orthorhombic Cd3O4Sr [No. 65] by GW (G₀W₀@r2SCAN) -> calculated band gap 1.4 eV
tetragonal Pd2SeTh2 [No. 139] by r2SCAN+rVV10 -> net moment 0.0 μB per atom
CdCl2-type Br2Cd by r2SCAN, of the electrons alone, at long wavelengths -> birefringence 0.158, refractive index 1.957 [experiment: refractive index 2.027 (at 589 nm, middle principal value)]
Cs2NaSbCl6 [R3m] by r2SCAN+rVV10 -> calculated least direct gap 3.96 eV
monoclinic CrMn2P12 [No. 15] by r²SCAN -> energy of formation -0.3 eV per atom
Na3WO3N [Pmn21] by r²SCAN -> net moment 0.0 μB per atom
KCdTl [P4/nmm] by rev-vdW-DF2 -> volume 34 Å³ per atom
defect chalcopyrite Al2HgSe4 by r²SCAN -> static permittivity 11
monoclinic Cl6Cu2Zr [No. 8] by r2SCAN+rVV10 with independent particles and HSE06's gap, at 589 nm -> birefringence at 589 nm, if that lies below the direct gap 0.246, refractive index at 589 nm, if that lies below the direct gap 2.12
hexagonal Bi2La3Sb3Sc [No. 193], wavelength: 633, thickness: 10 by r2SCAN+rVV10, for the best-conducting or the mean polarisation (remark: above a zero of ε1 at 1.33 eV that is too damped to count) -> energy of the lowest plasmon for the best-conducting or the mean polarisation 13.93 eV
orthorhombic NScTi [No. 74] by r²SCAN -> energy of formation -1.4 eV per atom
alpha-GaGeTe by HSE06 -> calculated band gap 0.6 eV